Simulation summary

Compound	Space group	Theory	Result
MoC4O4F6	P-1	r2SCAN+U+rVV10	Mo 4d orbital occupancy per atom 4.4; DOS-weighted average of E − E_VBM over occupied Mo 4d states -1.40 eV; C 2p orbital occupancy per atom 1.5; DOS-weighted average of E − E_VBM over occupied C 2p states -7.85 eV; O 2p orbital occupancy per atom 4.6; DOS-weighted average of E − E_VBM over occupied O 2p states -4.70 eV
tetragonal intermetallic Ta4Nb4Au	I4/mmm	r²SCAN	Ta 5d orbital occupancy per atom 3.9; Ta 5d-band center vs. E_F (occupied states) -1.98 eV; Nb 4d orbital occupancy per atom 4.3; Nb 4d-band center vs. E_F (occupied states) -1.80 eV; Au 5d orbital occupancy per atom 9.4; Au 5d-band center vs. E_F (occupied states) -5.81 eV
ErPS	Pnma	r²SCAN	Er 5d orbital occupancy per atom 2.0; P 3p orbital occupancy per atom 3.5; S 3p orbital occupancy per atom 4.7; DOS-weighted average of E − E_VBM over occupied S 3p states -2.98 eV
orthorhombic GaMn2O7Sr2Y	Ima2	r2SCAN+U	Y 4d orbital occupancy per atom 1.3; DOS-weighted average of E − E_VBM over occupied Y 4d states -4.19 eV; Mn 3d orbital occupancy per atom 5.2; DOS-weighted average of E − E_VBM over occupied Mn 3d states -3.20 eV; Ga 4s orbital occupancy per atom 0.5; DOS-weighted average of E − E_VBM over occupied Ga 4s states -7.87 eV